First-principles data

LDA gives a Pt_{Ni} center in a sheet of nickel disulfide (NiS2) (site fraction 1/8) an ionization potential (IP) of 5.57 eV.
r²SCAN gives a Bi_{Ge} center in tetragonal nickel germanate (Ni2GeO4) (I4_1/amd) (site fraction 1/4) (remark: doubtful: the moment doesn't fit the electron count, so bands are partly filled on this k-mesh) a calculated largest E_g near the Fermi energy of 0.536 eV and a calculated energy of the lowest unoccupied state relative to the highest occupied state of 0.000 eV.
HSEsol predicts that the (100) surface plane of tetragonal Mg2Ru2P (magnesium ruthenium phosphide) (P4/mbm) (9.0-Å-thick slab) (remark: doubtful: the k-mesh, or the interpolation on it, may be too coarse) has a workfunction of 3.38 eV.
HSE06 gives a v_{O}[0] center (site 2 of 3) in orthorhombic CaAlB3O7 (Cmme) (48 atoms per supercell, pure elements as reference) a formation energy of 6.68 eV.
r²SCAN-L gives a P_{O} center (next to 2 Cu) in orthorhombic dicalcium cuprate (Ca2CuO3) (Immm) (site fraction 1/15) (remark: doubtful: it includes the strain energy of another functional's geometry) a substitutional energy of 5.80 eV.
r²SCAN predicts that cubic perovskite strontium ferrate(IV) (Pm-3m) has a C44 of 118.1 GPa, a largest on-site spin moment of 3.309 μ_B, a VRH Poisson's ratio of 0.227, a polycrystalline longitudinal sound velocity of 7.215 km/s, a transverse sound velocity v_t of the polycrystalline aggregate of 4.290 km/s and a Debye temperature from elastic constants of 631.6 K. In the lab, SrFeO3 (Pm-3m) shows an ordered moment of 2.7 μB (perovskite, for Fe, 77 K, helical spin structure).
PBEsol gives a v_{Pb}[0] center in trigonal Pb2SnSe2Te (P-3m1) (24 atoms per supercell, pure elements as reference) a formation energy of 1.43 eV.
r²SCAN+SOC gives an Y_{La}[0] center (site 5 of 5) in tetragonal La12Y3Sc intermetallic (P4/mmm) (32 atoms per supercell) a density of states N(E) averaged over approximately E_F ± 0.4 eV of 1.439 states/eV per atom.
rVV10 gives an In_{Zr} center (next to 1 S and 5 Se) in monoclinic ordered Hf0.5Zr0.5S0.75Se1.25 (Pm) (site fraction 1/4) a substitutional energy of 3.87 eV.
PBEsol predicts that a Cu_{Al} center in gamma′-trinickel aluminide (site fraction 1/8) has a substitutional energy of 2.17 eV.
r²SCAN predicts that a Zn_{Ag} center in tetragonal HfZrAg intermetallic (P4/nmm) (site fraction 1/8) has a substitutional energy of -0.17 eV.
PBEsol predicts that a Hf_{Ta}[0] center (site 1 of 5) in monoclinic HfTa7C8 (hafnium tantalum carbide) (P2/m) (32 atoms per supercell, pure elements as reference) has a formation energy of -0.81 eV.
PBEsol predicts that the (110) surface of Rb2CdZn2O4 (C2/m) (6.5 Å film) has an ionization potential (IP) of 4.09 eV.
HSE06 predicts that the (100) surface of BaMg2AuZn (I4mm) (4.5 Å film) has a density of states N(E) averaged over approximately E_F ± 0.2 eV of 0.504 states/eV per atom.
LDA gives tetragonal Y3Fe2B2N3 (I4/mmm) (remark: doubtful: it includes the strain energy of another functional's geometry) an enthalpy of formation of -1.59 eV per atom.
rev-vdW-DF2 gives Mg2FeCo3 (R-3m) a density of states N(E) averaged over approximately E_F ± 0.4 eV of 1.115 states/eV per atom, a near-E_F spin polarization of -48.68 % and a largest on-site spin moment of 2.315 μ_B.